Computed values

formula, case, functional, remark, result
am-Ga₂O₃, "O atom (bonded to 3 Ga; 2.95 Å from the defect) at an O vacancy (charge 0; the missing O was bonded to 3 Ga; nearest metals Ga at 1.5 Å, Ga at 1.6 Å, Ga at 2.2 Å, Ga at 3.4 Å and Ga at 3.5 Å)", HSE06 on r2SCAN geometries, such values missed their lab check; a learned potential made the glass, ¹⁷O quadrupolar coupling constant C_Q 6.00 MHz
amorphous In2O3, "O atom (bonded to 3 In; 2.46 Å from the defect) at an O vacancy holding two H (charge +2; as one H on metal and a hydroxyl; the missing O was bonded to 4 In; nearest metals In at 2.1 Å, In at 2.5 Å, In at 2.8 Å, In at 2.9 Å and In at 3.5 Å)", HSE06 on r2SCAN geometries, such values missed their lab check; a learned potential made the glass, ¹⁷O quadrupolar coupling constant C_Q 5.10 MHz
amorphous indium gallium zinc oxide with an atomic ratio of In:Ga:Zn = 2:1:1, "O atom (bonded to 2 In and 1 Zn; 3.30 Å from the defect) at interstitial H (charge -1; as H on metal; nearest metals In at 1.7 Å, Zn at 2.3 Å, Ga at 3.0 Å, In at 3.4 Å and In at 3.4 Å)", HSE06 on r2SCAN geometries, such values missed their lab check; a learned potential made the glass; usually not the lowest form at this charge, ¹⁷O quadrupolar coupling constant C_Q 4.87 MHz
amorphous InGaZnO4 of low density (5.24 g/cm³), "O atom (bonded to 1 In and 2 Zn; 3.76 Å from the defect) at interstitial H (charge -1; as H on metal; nearest metals In at 1.8 Å, In at 1.9 Å, Zn at 2.6 Å, Ga at 2.8 Å and In at 3.4 Å)", DFT-r2SCAN, such values missed their lab check; a learned potential made the glass; usually not the lowest form at this charge; includes a lasting rearrangement of the glass, ¹⁷O quadrupolar coupling constant C_Q 2.25 MHz; electric-field-gradient (EFG) asymmetry η 0.40
amorphous In-Ga mixed oxide with a molar In-to-Ga ratio of 3:1, "O atom (bonded to 2 In and 1 Ga; 2.47 Å from the defect) at interstitial H (charge -1; as H on metal; nearest metals Ga at 1.7 Å, In at 1.7 Å, Ga at 2.6 Å, In at 2.9 Å and In at 3.4 Å)", DFT-r2SCAN, such values missed their lab check; a learned potential made the glass; usually not the lowest form at this charge; includes a lasting rearrangement of the glass, ¹⁷O quadrupolar coupling constant C_Q 5.96 MHz; electric-field-gradient (EFG) asymmetry η 0.28
amorphous indium gallium zinc oxide with an atomic ratio of In:Ga:Zn = 10:1:1, "O atom (bonded to 4 In; 3.44 Å from the defect) at interstitial H (charge +1; as a hydroxyl; nearest metals In at 2.6 Å, In at 2.6 Å, Ga at 2.7 Å, In at 3.1 Å and Zn at 3.2 Å)", LAK on r2SCAN geometries, such values missed their lab check; a learned potential made the glass, ¹⁷O quadrupolar coupling constant C_Q 1.43 MHz
amorphous indium gallium zinc oxide with an atomic ratio of In:Ga:Zn = 1:3:6, "O atom (bonded to 1 Ga and 2 Zn; 3.83 Å from the defect) at interstitial H (charge -1; as a hydroxyl; nearest metals Zn at 2.4 Å, Zn at 2.4 Å, Zn at 2.6 Å, Zn at 2.7 Å and In at 2.7 Å)", HSE06 on r2SCAN geometries, "such values missed their lab check; a learned potential made the glass; it may ionize in a larger cell; metals trap two of the electrons, and in HSE06 such forms are almost never as stable as charge +1", ¹⁷O quadrupolar coupling constant C_Q 4.87 MHz
amorphous In-Ga-Zn oxide (In:Ga:Zn = 1:4:1), "O atom (bonded to 1 In, 1 Ga and 2 Zn; 3.36 Å from the defect) at an O vacancy holding one H (charge -1; as H on metal; the missing O was bonded to 3 Ga; nearest metals Ga at 1.5 Å, Ga at 1.6 Å, Ga at 2.1 Å, Ga at 2.7 Å and Ga at 3.4 Å)", HSE06 on r2SCAN geometries, "such values missed their lab check; a learned potential made the glass; metals trap two of the electrons, and in HSE06 such forms are almost never as stable as charge +1", ¹⁷O quadrupolar coupling constant C_Q -2.06 MHz
amorphous indium gallium zinc oxide with an atomic ratio of In:Ga:Zn = 1:2:1, "O atom (bonded to 3 In and 1 Ga; 3.60 Å from the defect) at an O vacancy holding two H (charge +2; as one H on metal and a hydroxyl; the missing O was bonded to 1 In, 2 Ga and 1 Zn; nearest metals Ga at 1.7 Å, Ga at 2.2 Å, In at 2.4 Å, Zn at 2.5 Å and Zn at 3.6 Å)", HSE06 on r2SCAN geometries, such values missed their lab check; a learned potential made the glass, ¹⁷O quadrupolar coupling constant C_Q -2.82 MHz
amorphous In-Ga-Zn oxide (In:Ga:Zn = 4:1:1), "O atom (bonded to 2 In and 1 Ga; 3.99 Å from the defect) at an O vacancy holding one H (charge -1; as H on metal; the missing O was bonded to 2 In and 1 Ga; nearest metals In at 1.7 Å, In at 1.8 Å, In at 2.1 Å, In at 3.0 Å and In at 3.6 Å)", HSE06 on r2SCAN geometries, "such values missed their lab check; a learned potential made the glass; it may ionize in a larger cell; metals trap two of the electrons, and in HSE06 such forms are almost never as stable as charge +1", ¹⁷O quadrupolar coupling constant C_Q 4.69 MHz
amorphous indium gallium zinc oxide with an atomic ratio of In:Ga:Zn = 2:1:2, "O atom (bonded to 1 Ga and 2 Zn at 1.78 to 1.96 Å), non-defective cell, melt-quench realization 2", LAK on r2SCAN geometries, such values missed their lab check; a learned potential made the glass, ¹⁷O quadrupolar coupling constant C_Q 4.90 MHz
amorphous Ga-Zn mixed oxide with a molar Ga-to-Zn ratio of 2:1, "O atom (bonded to 2 Ga and 1 Zn; 3.01 Å from the defect) at an O vacancy holding one H (charge -1; as H on metal; the missing O was bonded to 3 Ga; nearest metals Ga at 1.4 Å, Ga at 1.6 Å, Ga at 2.2 Å, Ga at 3.4 Å and Zn at 3.4 Å)", LAK on r2SCAN geometries, "such values missed their lab check; a learned potential made the glass; metals trap two of the electrons, and in HSE06 such forms are almost never as stable as charge +1", ¹⁷O quadrupolar coupling constant C_Q 5.42 MHz
amorphous In-Ga mixed oxide with a molar In-to-Ga ratio of 1:5, "O atom (bonded to 3 Ga; 2.85 Å from the defect) at an O vacancy (charge +2; the missing O was bonded to 3 Ga; nearest metals Ga at 2.0 Å, Ga at 2.1 Å, Ga at 2.5 Å, In at 3.0 Å and Ga at 3.3 Å)", HSE06 on r2SCAN geometries, such values missed their lab check; a learned potential made the glass, ¹⁷O quadrupolar coupling constant C_Q 5.86 MHz
amorphous indium gallium zinc oxide with an atomic ratio of In:Ga:Zn = 3:1:2, "O atom (bonded to 3 In at 2.02 to 2.14 Å), non-defective cell, melt-quench realization 4", LAK on r2SCAN geometries, such values missed their lab check; a learned potential made the glass, ¹⁷O quadrupolar coupling constant C_Q 5.28 MHz
amorphous Ga-Zn mixed oxide with a molar Ga-to-Zn ratio of 5:1, "O atom (bonded to 3 Ga; 2.40 Å from the defect) at an O vacancy holding two H (charge 0; as two H on metals; the missing O was bonded to 3 Ga; nearest metals Ga at 1.6 Å, Ga at 2.0 Å, Ga at 2.1 Å, Ga at 3.5 Å and Ga at 3.5 Å)", HSE06 on r2SCAN geometries, such values missed their lab check; a learned potential made the glass, ¹⁷O quadrupolar coupling constant C_Q 3.80 MHz
amorphous indium gallium zinc oxide with an atomic ratio of In:Ga:Zn = 4:2:3, "O atom (bonded to 1 In, 1 Ga and 1 Zn; to 1 In, 2 Ga and 1 Zn without the defect; 2.45 Å from the defect) at an O vacancy holding one H (charge +1; as H on metal; the missing O was bonded to 1 In, 1 Ga and 1 Zn; nearest metals Ga at 2.0 Å, Zn at 2.0 Å, In at 2.2 Å, In at 3.2 Å and In at 3.3 Å)", LAK on r2SCAN geometries, such values missed their lab check; a learned potential made the glass; includes a lasting rearrangement of the glass, ¹⁷O quadrupolar coupling constant C_Q 4.50 MHz